VMoZn6 in P4/mmm / GGA-PBEsol / lattice parameter a: 3.771 Å / lattice parameter c: 7.571 Å / theoretical density: 8.317 g/cc / mean nearest-neighbour (NN) spacing: 2.652 Å / shortest bond length from V to its first coordination sphere: 2.647 Å / d_max from V to its first coordination shell: 2.666 Å
ordered LaSbTe0.5Se0.5 in P21/m, under an applied pressure of 3 GPa / r²SCAN / lattice parameter a: 8.607 Å / cell length b: 4.280 Å / lattice parameter c: 9.348 Å / theoretical density: 7.021 g/cc / mean nearest-neighbour (NN) spacing: 3.050 Å / avg. NN distance at the La site (9 neighbors): 3.278 Å
AlGa2As3 in Imm2, under uniaxial strain of +0.8% in the [010] direction / GGA-PBE / lattice parameter a: 4.065 Å / cell length b: 12.28 Å / lattice parameter c: 5.716 Å / theoretical density: 4.552 g/cc / mean nearest-neighbour (NN) spacing: 2.487 Å / shortest bond length from Ga to its first coordination sphere: 2.490 Å
ordered Ga1.5Al0.5O3 in R3 / GGA-PBE / lattice parameter a: 5.001 Å / lattice parameter c: 13.50 Å / theoretical density: 5.659 g/cc / mean nearest-neighbour (NN) spacing: 1.927 Å / shortest bond length from Al to its first coordination sphere: 1.899 Å / d_max from Al to its first coordination shell: 1.988 Å
Al8Re4Lu in I4/mmm, under an applied pressure of 4 GPa / GGA-PBEsol / lattice parameter a: 8.884 Å / lattice parameter c: 5.124 Å / theoretical density: 9.326 g/cc / mean nearest-neighbour (NN) spacing: 2.650 Å / avg. NN distance at the Re site (10 neighbors): 2.626 Å
Th2Zn17-type Co17Th2, under uniaxial strain of -1.5% in the [11-20] direction / GGA-PBEsol / lattice parameter a: 8.250 Å / lattice parameter c: 12.02 Å / theoretical density: 10.42 g/cc / mean nearest-neighbour (NN) spacing: 2.402 Å / shortest bond length from Co to its first coordination sphere: 2.330 Å / d_max from Co to its first coordination shell: 2.969 Å
ordered Sn0.25Si0.75 in P-4m2 / GGA-PBEsol / lattice parameter a: 4.025 Å / lattice parameter c: 5.732 Å / theoretical density: 3.629 g/cc / mean nearest-neighbour (NN) spacing: 2.432 Å / shortest bond length from Si to its first coordination sphere: 2.391 Å / d_max from Si to its first coordination shell: 2.556 Å
CdNa2GeO4 in I-4m2, under an applied pressure of 3 GPa / GGA-PBEsol / lattice parameter a: 4.381 Å / lattice parameter c: 9.346 Å / theoretical density: 5.462 g/cc / mean nearest-neighbour (NN) spacing: 2.054 Å / avg. NN distance at the Ge site (6 neighbors): 2.054 Å
ordered WSe0.25S1.75 in R3m, biaxial ε∥ = +0.5%, (0001) plane / PBE+D3(BJ) / lattice parameter a: 6.375 Å / lattice parameter c: 18.25 Å / theoretical density: 8.057 g/cc / mean nearest-neighbour (NN) spacing: 2.421 Å / shortest bond length from W to its first coordination sphere: 2.411 Å / d_max from W to its first coordination shell: 2.533 Å
chromium(III) vanadate in Cmmm, under uniaxial strain of -1% in the [001] direction / GGA-PBE / lattice parameter a: 6.380 Å / cell length b: 6.452 Å / lattice parameter c: 2.853 Å / theoretical density: 4.721 g/cc / mean nearest-neighbour (NN) spacing: 1.914 Å / shortest bond length from O to its first coordination sphere: 1.914 Å
ordered Sn1.5Ge1.5N4 in Pm / GGA-PBEsol / lattice parameter a: 8.269 Å / cell length b: 3.241 Å / lattice parameter c: 8.449 Å / theoretical density: 5.729 g/cc / mean nearest-neighbour (NN) spacing: 1.895 Å / lattice angle β of the conventional cell: 118.6 deg
ReMo3S8 in Pmm2, biaxial ε∥ = -3%, (010) plane / r2SCAN+D3(BJ) / lattice parameter a: 3.067 Å / cell length b: 12.48 Å / lattice parameter c: 5.334 Å / theoretical density: 5.942 g/cc / mean nearest-neighbour (NN) spacing: 2.378 Å / shortest bond length from Mo to its first coordination sphere: 2.380 Å
Al3Ni3WTi in R3m / GGA-PBEsol / lattice parameter a: 4.144 Å / lattice parameter c: 21.17 Å / theoretical density: 7.732 g/cc / mean nearest-neighbour (NN) spacing: 2.469 Å / shortest bond length from Al to its first coordination sphere: 2.502 Å / d_max from Al to its first coordination shell: 2.938 Å
Bi4SnEu2K4 in Cm / PBE+U / lattice parameter a: 19.78 Å / cell length b: 11.44 Å / lattice parameter c: 8.099 Å / lattice angle β of the conventional cell: 91.90 deg
NiCoFe2 in Pmma, biaxial ε∥ = +3%, (010) plane / GGA-PBEsol (remark: doubtful) / lattice parameter a: 5.107 Å / cell length b: 3.338 Å / lattice parameter c: 10.23 Å / d_max from Fe to its first coordination shell: 2.568 Å
1T-hafnium(IV) selenide in P-3m1 / PBE+D3(BJ) / lattice parameter a: 3.713 Å / lattice parameter c: 6.081 Å / theoretical density: 7.696 g/cc / mean nearest-neighbour (NN) spacing: 2.666 Å; vs expt.: a = 3.748 Å (CdI2 type), density = 7.46 g/cm³
ordered Ta0.5Nb0.5P2 in Cm, under uniaxial strain of +0.75% in the [100] direction / GGA-PBE / lattice parameter a: 8.967 Å / cell length b: 3.284 Å / lattice parameter c: 7.550 Å / theoretical density: 6.818 g/cc / mean nearest-neighbour (NN) spacing: 2.474 Å / shortest bond length from Nb to its first coordination sphere: 2.581 Å
ZnSnAl4O8 in C2/m, +1.5% biaxial strain in the (001) plane / GGA-PBEsol / lattice parameter a: 10.24 Å / cell length b: 6.109 Å / lattice parameter c: 5.786 Å / theoretical density: 4.631 g/cc / mean nearest-neighbour (NN) spacing: 1.903 Å / shortest bond length from Sn to its first coordination sphere: 2.284 Å
ordered InTe0.5Se0.25S0.25 in Fmm2, under an applied pressure of 1 GPa / GGA-PBEsol / lattice parameter a: 6.918 Å / cell length b: 11.22 Å / lattice parameter c: 11.11 Å / theoretical density: 6.358 g/cc / mean nearest-neighbour (NN) spacing: 2.807 Å / shortest bond length from In to its first coordination sphere: 2.505 Å
ordered Mg0.25Cd0.25Zn0.5O in Amm2 / GGA-PBE / lattice parameter a: 3.355 Å / cell length b: 7.994 Å / lattice parameter c: 8.369 Å / theoretical density: 4.905 g/cc / mean nearest-neighbour (NN) spacing: 2.015 Å / shortest bond length from Zn to its first coordination sphere: 1.994 Å
Hf3ZrC4 in Cmmm / GGA-PBEsol / lattice parameter a: 6.536 Å / cell length b: 9.242 Å / lattice parameter c: 3.269 Å / theoretical density: 11.35 g/cc / mean nearest-neighbour (NN) spacing: 2.305 Å / shortest bond length from Hf to its first coordination sphere: 2.299 Å
Ni9Fe2Mn in P-3m1, under uniaxial strain of +1.5% in the [1-100] direction / GGA-PBEsol / lattice parameter a: 4.992 Å / lattice parameter c: 6.039 Å / theoretical density: 8.944 g/cc / mean nearest-neighbour (NN) spacing: 2.454 Å / shortest bond length from Fe to its first coordination sphere: 2.459 Å / d_max from Fe to its first coordination shell: 2.497 Å
3R-tungsten(IV) sulfide in R3m / rVV10 / lattice parameter a: 3.216 Å / lattice parameter c: 18.66 Å / theoretical density: 7.391 g/cc / mean nearest-neighbour (NN) spacing: 2.440 Å; vs expt.: a = 3.162, c = 18.35 Å (3R), density = 7.73 g/cm³ (3R)
niobium(IV) oxide in R3m, under an applied pressure of 8 GPa / PBE+D3(BJ) / lattice parameter a: 2.937 Å / lattice parameter c: 13.43 Å / theoretical density: 6.202 g/cc / mean nearest-neighbour (NN) spacing: 2.059 Å / avg. NN distance at the O site (3 neighbors): 2.060 Å; vs expt.: NbO2 (I41/a) at ambient pressure: density = 5.9 g/cm³ (X-ray)